We ran rev-vdW-DF2 on the reaction Ru(cymene)(chd)* → Ru(cymene)* + chd* on Ru(0001) precovered with 0.6 cymene per nm² (1.59 nm² cell, chd: 1,3-cyclohexadiene, cymene: p-cymene) (remark: this method missed its lab check on clean surfaces' barriers; DFT didn't follow the whole path; the saddle is mainly another motion than the bond's breaking) and found that its activation energy from the adsorbed reactant is 3.75 eV and its transition-state energy referenced to the vapor-phase reactant is 2.26 eV.
We ran optB88-vdW//rev-vdW-DF2 on the reaction H2* → 2 H* on Mo(110) precovered with 2.3 PhEt per nm² (1.75 nm² cell, PhEt: ethylbenzene) (remark: the same calculation in rev-vdW-DF2 missed its lab check on clean surfaces' barriers; it may split as it lands) and found that its activation energy from the adsorbed reactant is 0.10 eV.